DFT results

Calculations on tetragonal VCu<sub>7</sub>Ge<sub>2</sub> [I4/mmm] with PBEsol yield a cell volume per atom of 14 A^3/atom.

Calculations on tetragonal SbSO [I4/mmm] with PBEsol yield a formation enthalpy of -0.8 eV per atom.